We ran PBEsol on a Mg_Si center in C54 TiSi2 (space group Fddd, #70) (sublattice concentration 1/24) and found that its substitution energy is 1.9 eV.

When a Pb_In center in Ni2AuIn2 (space group P4/mbm, #127) (sublattice concentration 1/12) is calculated with TM (remark: doubtful: it includes the strain energy of another functional's geometry), the substitution energy is 0.7 eV.

We ran PET-OMat-S (machine-learned potential) on a Nb_Zr center (3-fold site) in ZrMoCN (space group P3, #143) (sublattice concentration 1/9) and found that its substitution energy is 0.7 eV.

When N substituting for O in NaO (space group P63/mmc) (1 in 16) is calculated with optB88-vdW (remark: doubtful: it includes the strain energy of another functional's geometry), the substitution energy is 3.5 eV.

We ran PBEsol on Ta substituting for Sc in MgScRhIn3 (space group Pmma) (1 in 4) and found that its substitution energy is 2.7 eV.

When an Al_Sn center in SiSn (space group Pmna, #53) (sublattice concentration 1/16) is calculated with r2SCAN+SOC (remark: doubtful: it includes the strain energy of another functional's geometry), the substitution energy is -0.2 eV.

We ran r2SCAN+SOC on a P_S center in Hf4SeS (space group P-6m2, #187) (sublattice concentration 1/4) (remark: doubtful: it includes the strain energy of another functional's geometry) and found that its substitution energy is 0.5 eV.

When an Al_B center (site 1 of 2) in β-ZnB4O7 (sublattice concentration 1/16) is calculated with MACE-MPA-0 (machine-learned potential), the substitution energy is -0.9 eV.

When Sb substituting for As (8-fold site) in Nb4Rh5As5 (space group I-4) (1 in 15) is calculated with PET-MAD-S 1.6+D3(BJ) (machine-learned potential), the substitution energy is 0.1 eV.

When Y substituting for Mo in MoIr3 (space group P63/mmc) (1 in 6) is calculated with LDA (remark: doubtful: it includes the strain energy of another functional's geometry), the substitution energy is -0.5 eV.

When Ru substituting for Sn in α-Sn (space group Fd-3m) (1 in 32) is calculated with HSE06 (remark: doubtful: it includes the strain energy of another functional's geometry), the substitution energy is 1.9 eV.

We ran AM05 on a vanadium-on-Mn substitution in Mn3Al9Si (space group P63/mmc, #194) (sublattice concentration 1/6) (remark: doubtful: it includes the strain energy of another functional's geometry) and found that its substitution energy is 0.4 eV.

When a Ti_Sc center (site 2 of 3) in Sc3InN4 (space group Pmmn, #59) (sublattice concentration 1/12) is calculated with HSE06 (remark: doubtful: a missing or small moment may come from starting with too little spin, or none), the substitution energy is 1.1 eV.

When Al substituting for Ga (site 1 of 2) in AgGa2Se4 (space group I-4) (1 in 10) is calculated with PBEsol, the substitution energy is -0.5 eV.

When a Ge_Ga center in InGaS3 (space group P61, #169) (sublattice concentration 1/6) is calculated with SCAN+rVV10 (remark: doubtful: it includes the strain energy of another functional's geometry), the substitution energy is 2.2 eV.

We ran MACE-MPA-0 (machine-learned potential) on a Bi_As center (3-fold site) in Ca3Cu2Mn2As4 (space group P-3m1, #164) (sublattice concentration 1/12) and found that its substitution energy is 1.4 eV.

We ran AM05 on P substituting for O (next to 1 W) in WO3 (space group P63/mcm) (1 in 18) (remark: doubtful: it includes the strain energy of another functional's geometry) and found that its substitution energy is 5.7 eV.

We ran PET-MAD-S 1.6 (machine-learned potential) on Sc substituting for Hf in HfTi5C3 (space group C2/m) (1 in 4) and found that its substitution energy is 0.4 eV.

When a Ge_Al center in Nb4AlC2 (space group Cmcm, #63) (sublattice concentration 1/4) is calculated with PBEsol (remark: doubtful: it relaxed to a cell whose proportions differ from the given one's by over 8%), the substitution energy is -0.6 eV.

We ran LDA on a Ga_Al center in Ni2Cu3Al3 (space group P-62m, #189) (sublattice concentration 1/9) (remark: doubtful: it includes the strain energy of another functional's geometry) and found that its substitution energy is 0.4 eV.

We ran r2SCAN+D3(BJ) on a P_S center (site 4 of 6) in ScSb3S6 (space group P21/m, #11) (sublattice concentration 1/24) and found that its substitution energy is 2.2 eV.

We ran r2SCAN on an In_Cd center in stannite Cu2CdGeTe4 (sublattice concentration 1/5) (remark: doubtful) and found that its substitution energy is 0.3 eV.

When a Ga_Ir center in Ca4IrO6 (space group R-3c, #167) (sublattice concentration 1/4) is calculated with PBEsol, the substitution energy is -2.5 eV.

We ran HSE06 on a Pt_Rh center in Ir4Rh (space group C2/m, #12) (sublattice concentration 1/6) (remark: doubtful: it includes the strain energy of another functional's geometry) and found that its substitution energy is 0.3 eV.